Task: estimate the transition-state theory on r2SCAN+rVV10 result for the reaction O-H* + B2H6 → O-BH2* + BH3* + H2 (with further changes of bonds) on amorphous Si2N2O (1.7 NH2/nm², 3.4 OH/nm², 3.4 NH/nm²) (at a gas pressure of 10 Pa, in a 1.18 nm² simulation cell) (remark: this method missed its lab check on sticking probabilities; a lower path may exist; its edge-sharing tetrahedra may be unusually reactive; one patch of a glass that a learned potential made; other bonds change too; the slab has a lower form).
Answer: log10 of the net rate per site in s⁻¹ at 150 °C, ignoring competing reactions -4.9, log10 of the net rate per site in s⁻¹ at 250 °C, ignoring competing reactions -3.8, log10 of the net rate per site in s⁻¹ at 350 °C, ignoring competing reactions -3.0 and log10 of the net rate per site in s⁻¹ at 450 °C, ignoring competing reactions -2.4